First-principles data

transition-state theory on r2SCAN+rVV10 gives the reaction RuCp2 → Ru(C5H5)* + C5H5* (RuCp2 = bis(cyclopentadienyl)ruthenium) on hydroxylated (0001) face of hexagonal wurtzite ZnO with OH in bridging positions at 5.6 groups per nm² (1.08 nm² slab cell, gas phase at 10 Pa) (remark: this method missed its lab check on sticking probabilities; from a constrained structure, not a true saddle; the polar slab has an unscreened field; with estimated vibrations) a log10 of the forward prefactor in s⁻¹ at 250 °C, with the adsorbed state as the initial state of 11.5 and a decadic logarithm of the rate coefficient in s⁻¹ for reaction out of the adsorbed state at 250 °C of -2.3.

transition-state theory on optB88-vdW//r2SCAN+rVV10 gives the reaction HfCl4 → HfCl3* + Cl* at a full inhibitor layer of butyltrihydroxysilane (bound by Si(nBu)(OH)3 → SiC4H11O3* + ½ H2; 5.1 per nm²) on bare ruthenium(0001) (1.57 nm² slab cell, gas phase at 10 Pa) (remark: not checked against measurements; from a constrained structure, not a true saddle; the inhibitors move aside, over an unknown barrier; the product can fall back, so it assumes a further step that takes 1 s; the top may be a constrained point on the way into the layer; the top of the way in, as none of the reaction's own was located; with estimated vibrations) a log10 of the net rate per site in s⁻¹ at 150 °C, ignoring competing reactions of -10.5, a log10 of the net rate per site in s⁻¹ at 250 °C, ignoring competing reactions of -11.0 and a log10 of the net rate per site in s⁻¹ at 350 °C, ignoring competing reactions of -11.4.

transition-state theory on rev-vdW-DF2//r2SCAN+rVV10 predicts that Mo(CO)6 adsorbed on a full inhibitor layer of N,N-dimethylaniline (bound by PhNMe2 → C8H10N* + ½ H2; 2.2 per nm²) on bare TiN(100) (1.78 nm² cell, gas at 10 Pa) (remark: not checked against measurements; with estimated vibrations) has a log₁₀ of the equilibrium fractional surface coverage of the undissociated molecule at 250 °C, reactions excluded of -9.5.

optB88-vdW//r2SCAN+rVV10 predicts that tricarbonyl(trimethylenemethane)ruthenium adsorbed on a full inhibitor layer of aniline (bound by aniline → C6H6N* + H*; 2.7 per nm²) on clean, unfunctionalized surface of amorphous Al₂O₃ (1.11 nm² surface unit cell) (remark: not checked against measurements; one patch of a glass that a learned potential made) has a molecular adsorption energy, E(surface + molecule) − E(surface) − E(molecule) of -1.23 eV.

rev-vdW-DF2//r2SCAN+rVV10 gives the reaction O-[C3H9Si]* + MoCl5 → O-MoCl4* + [C3H9Si]Cl at a full inhibitor layer of (dimethylamino)trimethylsilane (bound by SiMe3(NMe2) + H* → SiC3H9* + C2H7N; 2.5 per nm²), less one molecule per cell, on alpha-cristobalite SiO₂(101) with 4.9 surface hydroxyls per nm² present as single silanols (1.63 nm² surface unit cell) (remark: not checked against measurements; an unconfirmed saddle) a TS energy relative to separated reactants of 2.02 eV and an activation barrier from the adsorbed state of 2.70 eV.

transition-state theory on r2SCAN+rVV10 gives bis(ethylcyclopentadienyl)ruthenium adsorbed on a full inhibitor layer of butanoic acid (bound by nPrCOOH → C4H7O2* + ½ H2; 6.1 per nm²), less one molecule per cell, on bare copper(111) (1.48 nm² slab cell, gas phase at 10 Pa) (remark: not checked against measurements; the inhibitors move aside, over an unknown barrier; with estimated vibrations) a log₁₀ of the equilibrium fractional surface coverage of the undissociated molecule at 250 °C, reactions excluded of -9.1.

rev-vdW-DF2//r2SCAN+rVV10 gives the reaction [C4H9O3P]H* + Ru(EtCp)2 → [C4H9O3P]Ru(EtCp)* + EtCpH (Ru(EtCp)2 = bis(ethylcyclopentadienyl)ruthenium) at a full inhibitor layer of butylphosphonic acid (bound by BuPO3H2 + OH* → PC4H10O3* + H2O; 3.4 per nm²) on amorphous MoO₃ surface bearing 4.1 OH groups per square nanometer, a model of the native oxide on Mo metal (1.46 nm² surface unit cell) (remark: not checked against measurements; its electronic state is in doubt; may be too low, as electrons probably enter the slab's coarsely sampled conduction band; one patch of a glass that a learned potential made) a TS energy relative to separated reactants of 1.72 eV, an activation barrier from the adsorbed state of 2.44 eV and an overall energy change of reaction from isolated reactants to isolated products of 2.13 eV.

transition-state theory on r2SCAN+rVV10 gives the reaction Hf(NMe2)4 → C8H23HfN4* + H* (by C-H scission; Hf(NMe2)4 = tetrakis(dimethylamido)hafnium) at a full inhibitor layer of butanethiol (bound by BuSH → C4H9S* + ½ H2; 6.1 per nm²), less one molecule per cell, on bare tungsten(110) (1.48 nm² slab cell, gas phase at 10 Pa) (remark: not checked against measurements; a higher saddle may lie on the way; a product has no bond to the surface, and might desorb; an unconfirmed saddle; the reference layer relaxed to a lower form; with estimated vibrations) a decadic logarithm of the reverse reaction rate constant, k in s⁻¹, at 250 °C of -5.4.

r2SCAN+rVV10 gives the reaction C4H7O* → C3H7* + CO* at a full inhibitor layer of butanal (bound by butanal → C4H7O* + ½ H2; 5.4 per nm²) on bare Pt(111) (1.67 nm² cell) (remark: the reference surface relaxed to a lower form) a Bader charge on the reacting Pt atom in the transition state of 0.08 e.

transition-state theory on rev-vdW-DF2//r2SCAN+rVV10 gives the reaction O-[C4H12NSi]* + Hf(NMe2)4 → O-Hf(NMe2)3* + [C4H12NSi]NMe2 (Hf(NMe2)4 = tetrakis(dimethylamido)hafnium) at a full inhibitor layer of bis(dimethylamino)dimethylsilane (bound by SiMe2(NMe2)2 + H* → SiC4H12N* + C2H7N; 1.9 per nm²) on disordered RuO2 layer on Ru(0001), with 3.8 OH per nm² (a model of ruthenium's native oxide) (1.57 nm² cell, gas at 10 Pa) (remark: not checked against measurements; from a constrained structure, not a true saddle; its electronic state is in doubt; one patch of a glass that a learned potential made; with estimated vibrations) a log10 of the net rate per site in s⁻¹ at 150 °C, ignoring competing reactions of -13.7, a log10 of the net rate per site in s⁻¹ at 250 °C, ignoring competing reactions of -12.1 and a log10 of the net rate per site in s⁻¹ at 350 °C, ignoring competing reactions of -11.0.

transition-state theory on r2SCAN+rVV10 predicts that H2 adsorbed on a full inhibitor layer of 3-hexyne (bound by hexyne + H* → C6H11*; 2.8 per nm²) on OH-covered wurtzite CoO(0001) (5.7 bridging OH/nm²) as a model for the native oxide on Co (1.40 nm² surface unit cell) (remark: this method missed its lab check on layers' densities and losses) has a log10(ν_des / s⁻¹) for desorption of the intact molecule at 250 °C of 11.1, a log10(k_des/s⁻¹) for molecular desorption at 150 °C of 11.7, a log10(k_des/s⁻¹) for molecular desorption at 250 °C of 11.6, a log10(k_des/s⁻¹) for molecular desorption at 350 °C of 11.5 and a log10(k_des/s⁻¹) for molecular desorption at 450 °C of 11.4.

transition-state theory on HSE06-D3(BJ)//r2SCAN+rVV10 gives HfCl4 adsorbed on a full inhibitor layer of butanethiol (bound by BuSH + NH2* → C4H9S* + NH3; 3.4 per nm²) on Si(100)-(2×1):NH₂,H (one pair per dimer, NH₂ confined to one side of the dimer row) (1.18 nm² slab cell, gas phase at 10 Pa) (remark: not checked against measurements; with estimated vibrations) a log₁₀ of the equilibrium fractional surface coverage of the undissociated molecule at 250 °C, reactions excluded of -2.9.

r2SCAN+rVV10 predicts that bis(ethylcyclopentadienyl)ruthenium adsorbed on (0001)-oriented β-Si₃N₄ surface functionalized with chlorine at 6.0 atoms/nm² and NH at 6.0 groups/nm² (1.50 nm² surface unit cell) has a nearest-neighbor distance from the molecule's H to surface Cl of 2.80 Å and a net Bader charge of the adsorbed molecule of 0.00 e.

transition-state theory on r2SCAN+rVV10 predicts that H2 adsorbed on a full inhibitor layer of trimethoxy(propyl)silane (bound by Si(nPr)(OMe)3 + H* → SiC5H13O2* + CH4O; 2.0 per nm²) on amorphous WO₃ with an OH density of 4.1 nm⁻², as a model of native W oxide (1.46 nm² surface unit cell) (remark: this method missed its lab check on layers' densities and losses; one patch of a glass that a learned potential made) has a log10(ν_des / s⁻¹) for desorption of the intact molecule at 250 °C of 12.6, a log10(k_des/s⁻¹) for molecular desorption at 250 °C of 12.9, a log10(k_des/s⁻¹) for molecular desorption at 350 °C of 12.8 and a log10(k_des/s⁻¹) for molecular desorption at 450 °C of 12.8.

RPBE//r2SCAN+rVV10 gives the reaction Hf(NEtMe)4 → C12H31HfN4* + H* (by C-H scission; Hf(NEtMe)4 = tetrakis(ethylmethylamido)hafnium) on pristine W-terminated WC(0001) surface (0.88 nm² surface unit cell) (remark: r2SCAN+rVV10 missed its lab check on barriers; a lower, reacted state exists; crowded by its periodic images) an activation barrier from the adsorbed state of 0.58 eV.

transition-state theory on ωB97M-V//r2SCAN+rVV10 predicts that the reaction MoO2(acac)* + H2 → MoHO(OH)(acac)* on amorphous Ta₂O₅ surface with an OH density of 4.7 nm⁻² and chemisorbed O-MoO₂(acac)* formed when MoO₂(acac)2 reacts at O-H* and releases Hacac (1.27 nm² slab cell, gas phase at 10 Pa) (remark: not checked against measurements; one patch of a glass that a learned potential made; the precursor's own reaction is doubtful; the product can fall back, so it assumes a further step that takes 1 s; the reference surface relaxed to a lower form; the slab has a lower form; with estimated vibrations) has a log10 of the net rate per site in s⁻¹ at 150 °C, ignoring competing reactions of -19.8, a log10 of the net rate per site in s⁻¹ at 250 °C, ignoring competing reactions of -18.2, a log10 of the net rate per site in s⁻¹ at 350 °C, ignoring competing reactions of -17.1 and a log10 of the net rate per site in s⁻¹ at 450 °C, ignoring competing reactions of -16.3.

r2SCAN+rVV10 gives tetrakis(dimethylamido)hafnium adsorbed on a full inhibitor layer of (dimethylamino)dimethyl(3,3,3-trifluoropropyl)silane (bound by SiMe2(C2H4CF3)(NMe2) + H* → SiC5H10F3* + C2H7N; 1.7 per nm²), less one molecule per cell, on amorphous HfO₂ with 6.7×10¹⁴ OH/cm² (1.19 nm² surface unit cell) (remark: one patch of a glass that a learned potential made) a nearest-neighbor distance from the molecule's N to surface H of 1.73 Å, a height of the precursor's Hf relative to the undisturbed layer's topmost non-H atom of -1.6 Å and a net Bader charge of the adsorbed molecule of 0.11 e.

transition-state theory on r2SCAN+rVV10 gives bis(cyclopentadienyl)cobalt adsorbed on a full inhibitor layer of butanethiol (bound by BuSH → C4H9S* + ½ H2; 6.1 per nm²) on bare cobalt(0001) (1.47 nm² slab cell, gas phase at 10 Pa) (remark: not checked against measurements; with estimated vibrations) a log₁₀ of the equilibrium fractional surface coverage of the undissociated molecule at 250 °C, reactions excluded of -10.0.

transition-state theory on rev-vdW-DF2//r2SCAN+rVV10 predicts that the reaction MoOCl3* + H2 → MoHOCl2* + HCl on Cu₂O(100) with 5.6 bridging OH/nm² standing in for copper's native oxide, carrying the product of the reaction O-H* + MoOCl₄ → O-MoOCl₃* + HCl (1.43 nm² slab cell, gas phase at 10 Pa) (remark: not checked against measurements; the precursor's own reaction is doubtful) has a log10 of the net rate per site in s⁻¹ at 150 °C, ignoring competing reactions of -9.3, a log10 of the net rate per site in s⁻¹ at 250 °C, ignoring competing reactions of -7.0, a log10 of the net rate per site in s⁻¹ at 350 °C, ignoring competing reactions of -5.4 and a log10 of the net rate per site in s⁻¹ at 450 °C, ignoring competing reactions of -4.3.